a collision-limit estimate on r2SCAN-D4//PBE0-D3(BJ) run on the gas-phase reaction Sr(acnac)2 → Sr(acnac) + acnac, acnac: 4-methylamino-3-penten-2-onato (remark: not checked against measurements) finished: log10 of an upper bound on the high-pressure rate constant in s⁻¹ (200 °C) = -26.4, log10 of an upper bound on the high-pressure rate constant in s⁻¹ (300 °C) = -18.2, log10 of an upper bound on the high-pressure rate constant in s⁻¹ (400 °C) = -12.5
r2SCAN+rVV10 run on α-cristobalite SiO2(101) slab terminated by 4.9 single Si–OH groups per nm² of surface, etch step (*O)3GeF + HF(g) → (*O)2GeF2 + *OH (HF breaking the Ge-O back bond; Ge in place of the reacting Si atom), supercell cross-section 1.63 nm² finished: highest occupied level of the slab (before the step, relative to vacuum) = -8.28 eV, lowest unoccupied level of the slab (before the step, relative to vacuum) = -1.99 eV, change in the cell's outward dipole (at the transition state, from the surface before the step) = -0.12 e Å